Calculated properties

r2SCAN+rVV10 with HSE06 band edges predicts that KCl (100)/ScN (100) has a valence band offset ΔEv (positive if lower in the substrate) of -4.00 eV and a conduction band offset ΔEc (positive if lower in the substrate) of 1.67 eV.

r2SCAN+rVV10 with HSE06 band edges predicts that CaO₂H₂ (0001)/hexagonal MoTe₂ (0001) has a valence band offset ΔEv (positive if lower in the substrate) of -1.25 eV and a conduction band offset ΔEc (positive if lower in the substrate) of 3.68 eV.

r2SCAN+rVV10 with HSE06 band edges predicts that Fm-3m BaS(100) on Fm-3m MgO(100), fit 2 has a valence band offset ΔEv (positive if lower in the substrate) of 1.03 eV and a conduction band offset ΔEc (positive if lower in the substrate) of -2.60 eV.

r2SCAN+rVV10 with HSE06 band edges gives I-42m Zr3GeO8(101) on P-3m1 CaMg2N2(0001) a valence band offset ΔEv (positive if lower in the substrate) of -2.76 eV and a conduction band offset ΔEc (positive if lower in the substrate) of -0.351 eV.